Computed values

iridium (Fm$\bar{3}$m), [1$\bar{1}$0] step on the (110) surface, no reconstruction, monolayer-high, from the (3 3 $\bar{1}$) vicinal surface with 5.8 Å wide terraces by LDA on rescaled PBEsol geometries (remark: rough, as it depends on the slab's thickness; such dipoles came out smaller than the few measured ones) -> dipole moment per step-edge period μ$_{step}$ (positive for a work function decrease) -0.042 D
wolfram (Im$\bar{3}$m), ledge along [01$\bar{1}$] characteristic of vicinal planes tilted towards (111) from the (211) face, no reconstruction, monolayer-high, from the (855) vicinal surface with 11.8 Å wide terraces by PBEsol (remark: such dipoles came out smaller than the few measured ones) -> dipole moment per step-edge period μ$_{step}$ (positive for a work function decrease) 0.164 D
cobalt metal (P6$_3$/mmc), [0001] step on the (10$\bar{1}$0) surface, monolayer-high step on the unreconstructed (6$\bar{1}$$\bar{5}$0) vicinal surface, 13.5 Å wide terraces with closely spaced top two planes, edge termination second lowest in PBEsol energy, with 5-fold coordinated Co as its least coordinated atom by LDA on rescaled PBEsol geometries (remark: such dipoles came out smaller than the few measured ones) -> dipole moment per step-edge period μ$_{step}$ (positive for a work function decrease) 0.334 D
nickel (Fm$\bar{3}$m), [010] step on the (100) surface, no reconstruction, monolayer-high, from the (701) vicinal surface with 12.1 Å wide terraces by LDA on rescaled PBEsol geometries (remark: such dipoles came out smaller than the few measured ones) -> dipole moment per step-edge period μ$_{step}$ (positive for a work function decrease) 0.186 D